Calculated properties

crystal  space group  case  method  remark  result  measured
Zr4PbSiN2  P2/m  on the lattice of Ti4PbSiN2  rev-vdW-DF2  -  computed VBM–CBM gap 0.00 eV  -
LiH3NI  P21  -  DD-RSH-CAM  -  computed VBM–CBM gap 6.71 eV  -
Ba2Zn7In  P-4m2  -  vdW-DF3-opt2  -  density of states within about 0.2 eV of the Fermi energy 0.667 states/eV per atom  -
In3AlN3Sb  P3m1  -  SCAN+rVV10  -  formation enthalpy -0.33 eV per atom  -
IrNiSi  P4/nmm  -  PBEsol  -  average volume per atom 12.2 Å3/atom  -
MnPd5  Cmmm  -  mBEEF  -  density of states within about 0.2 eV of the Fermi energy 0.676 states/eV per atom; electron spin polarization in an energy window around EF -18.51 %; largest local magnetic moment (spin contribution) 4.183 μ_B  -
ZnHgSe2  P-4m2  -  r2SCAN  doubtful: the gap is so narrow that the bands may be inverted  effective mass of electrons 0.04 m0  -
Ta2Co  I4/mcm  +3% uniaxial strain along [110], other dimensions held  PBEsol  -  energy relative to the unstrained structure 13.80 meV atom⁻¹; uniaxial stress σ (positive in tension) 9.509 GPa  -
AuSnBi  P3m1  -  PBEsol  -  formation enthalpy -0.08 eV per atom  -
HfTiBr6  P-31m  +4.5% biaxial strain in (11-20), no Poisson relaxation  rev-vdW-DF2  doubtful: the k-mesh, or the interpolation on it, may be too coarse  largest local magnetic moment (spin contribution) 0.557 μ_B  -
Sr4In5La  P4/mmm  -  HSE06  -  density of states within about 0.2 eV of the Fermi energy 0.462 states/eV per atom  -
RbNiF6  R-3m  -  PBEsol  -  density of states within about 0.2 eV of the Fermi energy 0.943 states/eV per atom; electron spin polarization in an energy window around EF -91.98 %; largest local magnetic moment (spin contribution) 0.410 μ_B  -
SrZn2Au2Al2  R-3m  -  r2SCAN  -  volumetric mass density 7.680 g/cm^3; average nearest-neighbor distance 2.667 angstrom; lattice constant a 4.337 angstrom; length of lattice vector c 26.54 angstrom; mean bond length between the Zn site and its 10 nearest neighbours 2.833 angstrom  -
Te2O2SeS  Pm  +2% biaxial strain in (001), no Poisson relaxation  HSE06+D3  -  computed VBM–CBM gap 2.15 eV  -
C6H16Al2Cl4N2  P-1  +1% uniaxial strain along [010]  r2SCAN+D3(BJ)  -  average volume per atom 11.2 Å3/atom  -
Sc2Ti2BiSb  I4mm  -  SG4  -  average volume per atom 20.9 Å3/atom  -
HfVCoSi2  I-4m2  -  HSE06  doubtful: it includes the strain energy of another functional's geometry  formation enthalpy -0.08 eV per atom  -
YIrP  P-6m2  -  r2SCAN  -  volumetric mass density 9.146 g/cm^3; average nearest-neighbor distance 2.574 angstrom; lattice constant a 4.020 angstrom; length of lattice vector c 4.048 angstrom; mean bond length between the Ir site and its 3 nearest neighbours 2.321 angstrom  -
tetragonal mercury oxide  -  -  LDA  -  formation enthalpy -0.37 eV per atom  HgO (montroydite, Pnma): formation enthalpy -21.7 kcal/mol, or -0.471 eV/atom (red form)
Sc2PdCu  P4/mmm  -  r2SCAN  -  lattice constant a 3.269 angstrom; length of lattice vector c 6.552 angstrom; volumetric mass density 6.162 g/cm^3; average nearest-neighbor distance 2.827 angstrom  -
CsAgPdSe2  Imm2  -  MACE-MPA-0 (machine-learned potential)  -  lowest optical-branch frequency at the BZ center (negative for an imaginary mode) 32.80 1/cm  -
WReTe4  Cmm2  -  r2SCAN+rVV10  -  formation enthalpy 0.04 eV per atom  -
BaCaP  P4/nmm  -  PBEsol+D3(BJ)  -  density of states within about 0.2 eV of the Fermi energy 1.021 states/eV per atom  -
Ga4AlN2As3  R3m  -  SevenNet-l3i5 (machine-learned potential)  -  isotropic shear modulus μ (Hill approximation) 27.42 GPa; aggregate Young's modulus Y (VRH) 73.36 GPa; stiffness matrix element C11 104.2 GPa; stiffness matrix element C12 58.49 GPa; stiffness matrix element C13 50.46 GPa; stiffness matrix element C33 158.6 GPa  -